crystal, space group, case, method, remark, result
CrAg8, I4/mmm, -, DFT-PBEsol, -, density of states within about 0.2 eV of the Fermi level 0.307 states/eV per atom; spin polarisation near the Fermi level -10.04 %; shear modulus (Hill average) 35.60 GPa; Young's modulus (Hill average) 96.93 GPa; elastic constant C11 177.3 GPa; elastic constant C12 68.29 GPa
ZrCrGe, P-62m, "(10-10) surface, 17.5 Å film", WC, -, density of states within about 0.2 eV of the Fermi level 0.587 states/eV per atom; spin polarisation near the Fermi level 6.19 %; largest spin moment on one atom 2.775 μB
rhombohedral SmTlSe2, R-3m, -, DFT-PBEsol, -, density of states within about 0.2 eV of the Fermi level 2.371 states/eV per atom; mean Fermi velocity 0.659 10⁵ m/s; spin polarisation near the Fermi level 94.59 %; largest spin moment on one atom 5.340 μB
WSi2C3, Imm2, -, DFT-r2SCAN, -, density of states within about 0.2 eV of the Fermi level 0.373 states/eV per atom
trigonal Eu2O2S, P-3m1, -, DFT-r2SCAN, -, density of states within about 0.2 eV of the Fermi level 0.672 states/eV per atom; spin polarisation near the Fermi level 99.99 %; largest spin moment on one atom 6.101 μB
tetragonal NbCuAl, I4mm, -, HISS, -, density of states within about 0.2 eV of the Fermi level 0.301 states/eV per atom; mean Fermi velocity 6.533 10⁵ m/s
Hf2TiNbN4, I-4m2, "(100) surface, 6.6 Å film", DFT-HSE06, -, density of states within about 0.2 eV of the Fermi level 0.285 states/eV per atom
(100)-oriented tetragonal SrScHfPt2 surface, I-4m2, 4.5 Å thick, mBEEF, -, density of states within about 0.2 eV of the Fermi level 1.012 states/eV per atom
BaPt2InSn, P21/m, "(010) surface, 7.0 Å film", DFT-r2SCAN, -, density of states within about 0.2 eV of the Fermi level 0.512 states/eV per atom
Heusler MnFe2Al, -, -, DFT-PBEsol, not the ground state, density of states within about 0.2 eV of the Fermi level 0.515 states/eV per atom; mean Fermi velocity 1.120 10⁵ m/s; spin polarisation near the Fermi level 79.56 %; largest spin moment on one atom 2.159 μB
(101)-oriented tetragonal Ba2CaCu2ZnO6 surface, P4/mmm, 3.7 Å thick, WC, -, density of states within about 0.2 eV of the Fermi level 0.489 states/eV per atom
YCuBi2, P4/nmm, -, DFT-r2SCAN, doubtful, density of states within about 0.2 eV of the Fermi level 0.316 states/eV per atom